formula; space group; case; theory; cell length a [Å]; length of lattice vector c [Å]; mean dopant–nearest-neighbour distance [Å]; change in average atomic volume [%]
Cl5 Fr2 S1 Ta1; I4mm; Se incorporated on the Cl sublattice (SeCl) (site 1 of 2), 1 in 20; r2SCAN; 7.411; 10.83; 2.734; 0.833